Calculated properties

1. otherwise hydrogen-covered germanium (110) surface, reaction PH3(g) → PH2* + H* (dissociative adsorption) at two bonded surface atoms (bare Ge and bare Ge), 1.36 nm² slab cell: RPBE//r²SCAN+rVV10 (remark: not checked against measurements) adsorption energy before reaction, E(adsorbed) − E(separated) -0.18 eV, reaction energy relative to the separated reactants -0.78 eV
2. otherwise H-covered Si(001)-2×1, with one Ge atom just under the site, reaction Ge2H6(g) → GeH3* + GeH3* (dissociative adsorption) at the two atoms of one dimer (bare Si and bare Si), 2.36 nm² cell: r²SCAN+rVV10 (remark: not checked against measurements) adsorption energy before reaction, E(adsorbed) − E(separated) -0.51 eV, reaction energy relative to the separated reactants -2.67 eV
3. stepped H-terminated 4H-SiC(0001) surface with bilayer-high steps, reaction SiH2(g) + H* → SiH3* (insertion in a surface bond) at a surface C atom at a step's edge, 2.62 nm² slab cell: ωB97M-V//r²SCAN+rVV10 (remark: not checked against measurements; a structure isn't fully relaxed) adsorption energy before reaction, E(adsorbed) − E(separated) -0.26 eV, reaction energy relative to the separated reactants -2.25 eV
4. Si(111) capped by a monolayer of H, one on each topmost Si, etch step (*Si)3SiH + HCl(g) → (*Si)2SiHCl + *SiH (HCl breaking the Si-Si back bond), lateral cell area of 1.15 nm²: rev-vdW-DF2//r²SCAN+rVV10 (remark: not checked against measurements) E_ads of the reactant prior to reaction (more negative = stronger binding) -0.13 eV, reaction energy from the separated reactants to the product 0.02 eV
5. hydroxylated monoclinic HfO2(001), with 7.6 bridging OH per nm², reaction O-H* + ZnEt2 → O-ZnEt* + C2H6 (first ligand exchange), 1.06 nm² cell: r²SCAN+rVV10 (remark: not checked against measurements) adsorption energy before reaction, E(adsorbed) − E(separated) -1.18 eV, E_rxn (separated products vs. separated reactants) -2.12 eV, ΔE_rxn from the separated reactants to the adsorbed products, prior to desorption -2.48 eV, energy required to desorb the gaseous product 0.36 eV
6. AlN(10-10), with one NH2 on each top Al and one H on each top N, reaction N-H* + AlMe2Cl → N-AlMeCl* + CH4 (first ligand exchange), 0.93 nm² cell: r²SCAN+rVV10 (remark: not checked against measurements) adsorption energy before reaction, E(adsorbed) − E(separated) -1.82 eV, E_rxn (separated products vs. separated reactants) -2.64 eV, reaction energy ΔE, separated reactants → separated products, at the most favorable site found -2.87 eV, ΔE_rxn from the separated reactants to the adsorbed products, prior to desorption -2.76 eV, energy required to desorb the gaseous product 0.12 eV
7. alpha-cristobalite SiO2 (101) surface, single silanol coverage 4.9 /nm², reaction O-HfI3* + NH3 → O-HfI2(NH2)* + HI (co-reactant's ligand exchange; following O-H* + HfI4 → O-HfI3* + HI; the grafted Hf is bonded to one O and one OH of the surface), 1.63 nm² slab cell: ωB97M-V//r²SCAN+rVV10 (remark: not checked against measurements) adsorption energy before reaction, E(adsorbed) − E(separated) -1.24 eV, E_rxn (separated products vs. separated reactants) 0.85 eV, reaction energy ΔE, separated reactants → separated products, at the most favorable site found 0.65 eV, ΔE_rxn from the separated reactants to the adsorbed products, prior to desorption 0.38 eV, energy required to desorb the gaseous product 0.47 eV
8. (100) HfF4, ligand transfer F* + GeCl4 → Cl* + GeFCl3, which hands Cl to a top Hf atom (originally bonded to 6 F), lateral cell area of 1.52 nm²: ωB97M-V//r²SCAN+rVV10 (remark: not checked against measurements) E_ads of the reactant prior to reaction (more negative = stronger binding) -0.66 eV, reaction energy at infinite separation of both reactants and products 0.32 eV, ΔE_rxn (separated reactants → adsorbed products, before desorption) -0.43 eV, E_des(product) 0.76 eV
9. bare TiN(100), etch step *Ti + *NH2 + HCl(g) → *Ti-Cl + NH3(g) (HCl turning NH2 into NH3; once the site has reacted with 2 HCl), 1.16 nm² cell: RPBE//r²SCAN+rVV10 (remark: not checked against measurements; its electronic state is in doubt) E_ads of the reactant prior to reaction (more negative = stronger binding) -0.23 eV, ΔE_rxn (separated reactants → adsorbed products, before desorption) -1.91 eV
10. amorphous InGaZnO4 surface with an OH density of 6.9 nm⁻², etch step *In + *OH + HBr(g) → *In-Br + H2O(g) (HBr turning OH into H2O, with its Br going to In), lateral cell area of 1.16 nm²: rev-vdW-DF2//r²SCAN+rVV10 (remark: not checked against measurements; one patch of a glass that a learned potential made; the surface is metastable, as it has a lower form) E_ads of the reactant prior to reaction (more negative = stronger binding) -0.42 eV, reaction energy at infinite separation of both reactants and products -1.16 eV, ΔE_rxn (separated reactants → adsorbed products, before desorption) -1.52 eV, E_des(product) 0.36 eV
11. hydroxylated m-ZrO2(-111) (4.5 bridging OH nm⁻²), reaction O-H* + TiCl4 → O-TiCl3* + HCl (first ligand exchange), 1.33 nm² slab cell: RPBE//r²SCAN+rVV10 (remark: not checked against measurements) adsorption energy before reaction, E(adsorbed) − E(separated) -0.74 eV, E_rxn (separated products vs. separated reactants) -0.67 eV, ΔE_rxn from the separated reactants to the adsorbed products, prior to desorption -0.74 eV, energy required to desorb the gaseous product 0.07 eV
12. Ru(0001) with an ordered (2×2) adlayer of hcp-site O at θ = 1/4, reaction SiMe3(NMe2) → SiMe3* + NMe2* (dissociative adsorption), 1.01 nm² slab cell: rev-vdW-DF2//r²SCAN+rVV10 (remark: not checked against measurements) adsorption energy before reaction, E(adsorbed) − E(separated) -1.02 eV, reaction energy relative to the separated reactants -1.43 eV, best-site reaction energy, separated reactants to product (best of the sites found) -1.83 eV
13. (110) ZnF2, ligand transfer F* + Hhfac → hfac* + HF, which hands hfac to a top Zn atom (originally bonded to 5 F), lateral cell area of 1.65 nm²: ωB97M-V//r²SCAN+rVV10 (remark: not checked against measurements) E_ads of the reactant prior to reaction (more negative = stronger binding) -1.34 eV, E_rxn for the most stable form of the surface found, isolated reactants to isolated products -0.58 eV
14. clean Si(001)-2×1, with one As atom in the nearest like top site that isn't bonded to the site, reaction Si2H6(g) → Si2H5* + H* (dissociative adsorption) at the two atoms of one dimer (bare Si and bare Si), 2.36 nm² cell: RPBE//r²SCAN+rVV10 (remark: not checked against measurements) adsorption energy before reaction, E(adsorbed) − E(separated) 0.09 eV, reaction energy relative to the separated reactants -1.68 eV
15. H/GaN(0001), with the reaction site excluded from the H coverage, reaction SiH4(g) + NH2* → NH(SiH3)* + H2(g) (exchange with a surface group; the two bonds swap partners) at a surface Ga atom, three out of four top-layer atoms carry H, as does an Ga next to the site, 1.05 nm² simulation cell: RPBE//r²SCAN+rVV10 (remark: not checked against measurements; the surface rearranged as it relaxed) adsorption energy before reaction, E(adsorbed) − E(separated) 0.04 eV, E_rxn (separated products vs. separated reactants) -0.06 eV, ΔE_rxn from the separated reactants to the adsorbed products, prior to desorption -0.02 eV, energy required to desorb the gaseous product -0.03 eV
16. clean β-Ga2O3(010) surface, ligand transfer O* + SiF4 → O-SiF3* + F*, which hands F to a top Ga atom (originally bonded to 3 O), lateral cell area of 1.37 nm²: HSE06-D3(BJ)//r²SCAN+rVV10 (remark: not checked against measurements; the surface is metastable, as it has a lower form) E_ads of the reactant prior to reaction (more negative = stronger binding) -2.00 eV, reaction energy from the separated reactants to the product -2.11 eV, minimum ΔE_rxn over the sites sampled (separated reactants → product) -2.60 eV